r2SCAN predicts that EuCu<sub>5</sub>In (R-3m, No. 166) has a log moment slope with log volume of 0.02 and a hydrostatic bulk modulus of 96.8 GPa. r2SCAN gives Mn<sub>2</sub>Rh<sub>9</sub>Pd (P4/mmm, No. 123) a log moment slope with log volume of 1.41 and a hydrostatic bulk modulus of 226 GPa. r2SCAN predicts that Cr<sub>2</sub>PdAu<sub>6</sub> (C2/m, No. 12) has a log moment slope with log volume of 0.35 and a hydrostatic bulk modulus of 144 GPa. r2SCAN gives FePt<sub>2</sub>Cu (I4/mmm, No. 139) a log moment slope with log volume of 0.30 and a hydrostatic bulk modulus of 220 GPa. r2SCAN gives TiFe4Sn (F-43m) a log moment slope with log volume of 1.03 and a hydrostatic bulk modulus of 137 GPa. As measured, ThSb (Pm-3m) has a bulk modulus of 99 GPa (8-coordinate, high-pressure phase). r2SCAN+rVV10 gives thorium monoantimonide (Pm-3m, No. 221) a log moment slope with log volume of 2.49 and a hydrostatic bulk modulus of 84.9 GPa. r2SCAN predicts that MnPd<sub>2</sub> (C2/m, No. 12) has a log moment slope with log volume of 0.36 and a hydrostatic bulk modulus of 151 GPa. r2SCAN predicts that YMn2Si3 (Cmcm) has a log moment slope with log volume of 2.18 and a hydrostatic bulk modulus of 116 GPa. r2SCAN gives CoIrGa<sub>2</sub> (Fm-3m, No. 225) a log moment slope with log volume of 1.81 and a hydrostatic bulk modulus of 199 GPa. r2SCAN gives FeCo<sub>4</sub> (I4/mmm, No. 139) a log moment slope with log volume of 0.30 and a hydrostatic bulk modulus of 209 GPa. r2SCAN predicts that Ti<sub>5</sub>NbPd<sub>4</sub> (P4/mmm, No. 123) has a log moment slope with log volume of 4.30 and a hydrostatic bulk modulus of 148 GPa. r2SCAN predicts that Sr<sub>2</sub>MgReO<sub>6</sub> (I4/m, No. 87) has a log moment slope with log volume of 0.07 and a hydrostatic bulk modulus of 146 GPa.